r²SCAN gives Mg2FeAlPO3 (space group P4/nmm) a site magnetic moment (max.) of 1.95 μB, a saturation magnetic polarisation J_s of 0.00 T, an absolute DOS spin polarization at E_F of 0.00 % and a FM stabilisation energy against the most favourable competing order of -98 meV per magnetic atom.

HSE gives Ag2SnTe2S (space group Cmc21) a theoretical smallest direct band-gap energy E_g,dir of 0.66 eV.

Boltzmann equation in r2SCAN, with O's mass set to 8 gives cubic cadmium peroxide (temperature: 300, mass of: O, mass: 8.0) a r2SCAN Boltzmann-transport lattice thermal conductivity κ_lat at 300 K, averaged over x, y and z, with the mass of one element artificially changed of 12.95 W/m-K, a r2SCAN Boltzmann-transport lattice thermal conductivity κ_l along the best-conducting direction at 300 K after mass substitution on one element of 12.95 W/m-K, a minimum over directions of the lattice thermal conductivity κ_l at 300 K from r2SCAN Boltzmann transport with mass substitution on one element of 12.95 W/m-K, a ratio of maximum to minimum directional lattice thermal conductivity at 300 K from the Boltzmann transport equation with r2SCAN and an altered atomic mass for one element of 1.00, a mean phonon thermal conductivity of the isotopically pure crystal at 300 K from the Boltzmann transport equation in r2SCAN, with the mass of one element altered of 13.32 W/m-K and a mean relative phonon linewidth at 300 K (BTE, r2SCAN, one element's mass changed) of 2.21 %.

HSE gives Pb3(BO3)2 (space group P-1) a net spin moment of 0.00 μ_B/atom.

r²SCAN predicts that La3Co2Sn7 (space group Cmmm) has a site magnetic moment (max.) of 0.71 μB, a saturation magnetic polarisation J_s of 0.05 T, an absolute DOS spin polarization at E_F of 26 % and a FM stabilisation energy against the most favourable competing order of 7 meV per magnetic atom.

r²SCAN gives the (001) facet of monoclinic rubidium tantalate (space group C2/m) (remark: may be polar) a surface energy σ of 1.04 J/m^2.

r²SCAN predicts that Ta3AlC (space group Pm-3m) has a mass density of 12.42 g/cm^3, an E_compound − E_competing phases of 409 meV/atom, an E_coh of 7.16 eV per atom and a density of states at the Fermi energy of 1.06 per eV per atom.

r²SCAN gives Hf3Si2 (space group P4/mbm) a ΔE_f of -0.84 eV per atom.